Calculated properties

| crystal | symmetry | case | method | electron affinity (EA) [eV] | experiment |
|---|---|---|---|---|---|
| (001) tetragonal ordered Mg0.5Zn0.5Se surface | P-4m2 | half a layer of Zn termination above Se, from the bulk band edges | HSE06 | 3.50 | - |
| (10-11) α-Fe2O3 surface | - | O termination above Fe, from the bulk band edges | r2SCAN+U | 4.48 | Fe2O3 (α, R-3c): electron affinity 4.5 eV |
| GaAl3As4 | P-43m | (110) surface, ending in Al2As2 over GaAlAs2, from the bulk band edges | HSE06 | 3.76 | - |
| (11-20) trigonal BaAg2MgV2O8 surface | P-3 | half a layer of O termination above half a layer of O and O, from the bulk band edges | r2SCAN | 3.15 | - |